Calculated properties

Cl-covered m-HfO2(-111) (terminal: 2.3 nm⁻², bridging: 6.9 nm⁻²), reaction Cl* + MoO2Cl2 → MoO2Cl3* (bound by one of its O in the place of that Cl), in-plane cell area 1.31 nm², pressure of the gas 10 Pa; transition-state theory on HSE06-D3(BJ)//r2SCAN+rVV10 (remark: r2SCAN+rVV10 missed its lab check on sticking probabilities; includes the strain of a crowded layer); Arrhenius Ea of the reaction from the adsorbed state at 250 °C: 0.61 eV; log10 of the first-order rate constant for reaction of the adsorbed species, in s⁻¹, at 250 °C: 5.6; log10 of the reverse rate constant in s⁻¹ at 250 °C: 6.9; log10 of the site-normalised forward rate (s⁻¹) at 250 °C, reverse step neglected: -1.5
(2×2) oxygen-covered Ru(0001) surface (¼ ML in threefold hcp sites), reaction O-[C3H9Si]* + Hf(NMe2)4 → O-Hf(NMe2)3* + [C3H9Si]NMe2 (Hf(NMe2)4 = tetrakis(dimethylamido)hafnium) at a full inhibitor layer of (dimethylamino)trimethylsilane (bound by SiMe3(NMe2) → SiC3H9* + C2H6N*; 1.1 per nm²), 1.76 nm² surface unit cell; rev-vdW-DF2//r2SCAN+rVV10 (remark: not checked against measurements); energy change of reaction from isolated reactants to adsorbed products: -1.76 eV
amorphous SiO2 with 4.1 OH/nm², reaction O-H* + Mo(MeCp)(CO)2(NO) → O-Mo(CO)2(NO)* + MeCpH (Mo(MeCp)(CO)2(NO) = dicarbonyl(methylcyclopentadienyl)(nitrosyl)molybdenum) at a full inhibitor layer of (dimethylamino)trimethylsilane (bound by SiMe3(NMe2) + H* → SiC3H9* + C2H7N; 2.8 per nm²), less one molecule per cell,, 1.45 nm² surface unit cell; ωB97M-V//r2SCAN+rVV10 (remark: not checked against measurements; includes a rearrangement of the surface; one patch of a glass that a learned potential made; the slab has a lower form); energy change of reaction from isolated reactants to adsorbed products: 0.04 eV
bare TiN(100) surface, reaction [CH3O3S]* + Mo(CO)6 → [CH3O3S]Mo(CO)5* + CO at a full inhibitor layer of methanesulfonic acid (bound by MeSO3H → CH3SO3* + ½ H2; 5.6 per nm²), less one molecule per cell,, 1.78 nm² surface unit cell; r2SCAN+rVV10; transition-state Bader charge of the reacting O atom: -1.41 e; transition-state Bader charge of the reacting Mo atom: 1.44 e; transition-state Bader charge of the reacting C atom: 1.20 e
amorphous Si3N4 with 4.3 NH2 and 4.3 NH per nm², reaction C9H22NO3Si* → C9H20O3Si + NH2* at a full inhibitor layer of (3-aminopropyl)triethoxysilane (bound by APTES → SiC9H22NO3* + H*; 1.7 per nm²), 1.16 nm² cell; r2SCAN+rVV10 (remark: this method missed its lab check on layers' densities and losses; its edge-sharing tetrahedra may be unusually reactive; one patch of a glass that a learned potential made; the slab has a lower form); activation energy Ea: 2.90 eV; reaction energy with products adsorbed: 0.55 eV; reaction energy to the separated products: 1.73 eV; byproduct desorption energy, E_des: 1.18 eV
bare Mo(110) slab, reaction MoF6 → MoF5* + F* at a full inhibitor layer of pyridine (bound by pyridine → C5H4N* + ½ H2; 4.6 per nm²), 1.54 nm² surface unit cell; optB88-vdW//r2SCAN+rVV10 (remark: not checked against measurements); energy change of reaction from isolated reactants to adsorbed products: -1.05 eV
bare W(110) slab, reaction MoO2Br2 → MoO2Br* + Br* at a full inhibitor layer of aniline (bound by aniline → C6H6N* + ½ H2; 2.7 per nm²), less one molecule per cell,, in-plane cell area 1.48 nm², pressure of the gas 10 Pa; transition-state theory on r2SCAN+rVV10 (remark: not checked against measurements; with estimated vibrations); Arrhenius Ea of the reaction from the adsorbed state at 400 °C: 0.35 eV; log10 of the first-order pre-exponential factor for reaction of the adsorbed species in s⁻¹ at 400 °C: 13.2; log10 of the first-order rate constant for reaction of the adsorbed species, in s⁻¹, at 400 °C: 10.6; log10 of the reverse rate constant in s⁻¹ at 400 °C: 11.3; log10 of the site-normalised forward rate (s⁻¹) at 400 °C, reverse step neglected: 4.1
bare Cu(111) slab, bis(ethylcyclopentadienyl)ruthenium adsorbed on a full inhibitor layer of 1,3-diisopropylimidazol-2-ylidene (bound by IiPr → IiPr*; 1.3 per nm²), less one molecule per cell,, 1.48 nm² surface unit cell; r2SCAN+rVV10; shortest H–Cu distance between the molecule and the surface (H in the molecule, Cu in the surface): 2.60 Å; elevation of the precursor's Ru above the highest non-hydrogen atom of the undisturbed layer: 0.0 Å; net Bader charge on the adsorbed molecule: -0.11 e
amorphous Al2O3 with 7.2 OH per nm², reaction WF6 → WF5* + F* at a full inhibitor layer of bis(dimethylamino)dimethylsilane (bound by SiMe2(NMe2)2 + H* → SiC4H12N* + C2H7N; 1.8 per nm²), 1.11 nm² cell, gas at 10 Pa; transition-state theory on rev-vdW-DF2//r2SCAN+rVV10 (remark: not checked against measurements; a product has no bond to the surface, and might desorb; a surface atom is drawn up, over an unknown barrier; from a constrained structure, not a true saddle; one patch of a glass that a learned potential made; other bonds change too; the slab has a lower form; the top may be a constrained point on the way into the layer; with estimated vibrations); log₁₀ of the net reaction rate per surface site (s⁻¹) at 250 °C, side reactions ignored: -1.5; log₁₀ of the net reaction rate per surface site (s⁻¹) at 400 °C, side reactions ignored: -1.4